Calculated properties

crystal, symmetry, theory, remark, result
copper(I) hexafluorophosphate, Fm-3m, optB88-vdW, -, formation enthalpy -2.11 eV per atom
IrAlO₄, Cmmm, r2SCAN meta-GGA, -, "mean density of states in a window of roughly ±0.2 eV centred on E_F 0.390 states/eV per atom; Drude ħω_p (rms average over x, y and z) 2.177 eV; orientationally averaged ρλ figure of merit 25.22 10⁻¹⁶ Ω m²"
ordered Ba₀.₅Ca₀.₅Si₂, I-4m2, r2SCAN meta-GGA, -, ρ_ph(300 K) in the ab plane 32.10 μΩ·cm; phonon resistivity ρ_ph parallel to c at T = 300 K 69.70 μΩ·cm; total EPC strength λ 0.436; average distance an electron travels between collisions at 300 K 6.737 nm
MgZr₂Ti, P4/mmm, DFT-LDA, doubtful, mean Fermi velocity ⟨v_F⟩ 2.960 10⁵ m/s